the Sc₃In₂Se₆ (010) surface [C2/m] (film thickness 11.5 Å) was studied in DFT-r2SCAN, where its surface formation energy equals 0.72 J/m^2. the Pt₂CuZn (100) surface [I4/mmm] (film thickness 5.9 Å) was studied in DFT-PBEsol, where its surface formation energy equals 2.03 J/m^2. Within PET-MAD-S 1.6 (machine-learned potential), the InSn₂Se₄ (110) surface [I4̄2d] (film thickness 7.0 Å) is found to have a surface formation energy of 0.30 J/m^2. Within DFT-r2SCAN, the Fe₅B₂ (100) surface [Cmmm] (film thickness 4.3 Å) is found to have a surface formation energy of 3.00 J/m^2. Within DFT-r2SCAN, the (100) surface of Yb3Co [Pnma] (14.3 Å film) (remark: doubtful) is found to have a surface formation energy of 1.06 J/m^2. the CrB-type NbB (100) surface (film thickness 8.2 Å) was studied in r2SCAN+D3(BJ)-ATM, where its surface formation energy equals 4.33 J/m^2. the NbMo₆ (101̄0) surface [R3̄] (film thickness 3.4 Å) was studied in DFT-r2SCAN, where its surface formation energy equals 3.12 J/m^2. Within PET-OMAD-S (machine-learned potential), the Y₂C electride (101̄1) surface [R3̄m] (film thickness 12.2 Å) is found to have a surface formation energy of 0.94 J/m^2. Within DFT-PBEsol, the Y₂ScZn (110) surface [P4mm] (film thickness 12.1 Å) is found to have a surface formation energy of 1.13 J/m^2. Within MS-B86bl, the Cs₂PbF₂Cl₂ (100) surface [I4/mmm] (film thickness 12.2 Å) (remark: doubtful: it includes the strain energy of another functional's geometry) is found to have a surface formation energy of 0.13 J/m^2. the Ir₄Rh₅ (110) surface [I4/mmm] (film thickness 11.4 Å) was studied in r2SCAN+SOC (remark: doubtful: it includes the strain energy of another functional's geometry), where its surface formation energy equals 3.01 J/m^2. The (11-20) surface of BiGaTeO6 [P312] (7.8 Å film) was studied in SevenNet-l3i5 (machine-learned potential), where its surface formation energy equals 0.96 J/m^2. the CoCuSn₂ (112̄0) surface [P6̄m2] (film thickness 6.0 Å) was studied in PET-OMat-S (machine-learned potential), where its surface formation energy equals 1.02 J/m^2. the ordered Sc₀.₂In₀.₆Ga₀.₂N (112̄0) surface [R3m] (film thickness 5.2 Å) was studied in PET-OMat-S (machine-learned potential), where its surface formation energy equals 1.37 J/m^2. Within SG4, the La₆NiSn₂ (111) surface [Fm3̄m] (film thickness 17.6 Å) (remark: doubtful: it includes the strain energy of another functional's geometry) is found to have a surface formation energy of 0.73 J/m^2. Within DFT-HSE06, the ScPtGe (001) surface [Pnma] (film thickness 7.4 Å) (remark: doubtful: it includes the strain energy of another functional's geometry) is found to have a surface formation energy of 1.80 J/m^2. The (010) surface of Cu2ZnSiSSe3 [Cm] (3.8 Å film) was studied in DFT-PBEsol, where its surface formation energy equals 0.48 J/m^2. Within vdW-DF-cx, the Al (0001) surface [R3̄m] (film thickness 14.0 Å) (remark: doubtful: it includes the strain energy of another functional's geometry) is found to have a surface formation energy of 0.99 J/m^2. Experiment gives Al (fcc, Fm-3m) a mean surface energy of 1.1 J/m². The (11-20) surface of TiPdGe [P-6m2] (4.3 Å film) was studied in DFT (LDA) (remark: doubtful: it includes the strain energy of another functional's geometry), where its surface formation energy equals 1.88 J/m^2. Within DFT-HSE06, the IrCoGe₄ (101) surface [P4/mmm] (film thickness 10.0 Å) (remark: doubtful: it includes the strain energy of another functional's geometry) is found to have a surface formation energy of 1.03 J/m^2. Within DFT-r2SCAN, the RuPt₈ (110) surface [I4/mmm] (film thickness 17.6 Å) is found to have a surface formation energy of 1.94 J/m^2. Within DFT-PBEsol, the BaZn₂Sb₂ (112̄0) surface [P3̄m1] (film thickness 9.1 Å) is found to have a surface formation energy of 0.44 J/m^2. Within DFT-PBEsol, the MgScGa (001) surface [Pnma] (film thickness 4.1 Å) is found to have a surface formation energy of 1.26 J/m^2. the LaSc₂Rh₉ (100) surface [C2/m] (film thickness 12.6 Å) was studied in DFT-r2SCAN (remark: doubtful: it includes the strain energy of another functional's geometry), where its surface formation energy equals 1.92 J/m^2.